1. rhombohedral AlInSc5N7 in R3m, no. 160: r²SCAN+D3(BJ) (remark: doubtful: it includes the strain energy of another functional's geometry) E_f -1.78 eV per atom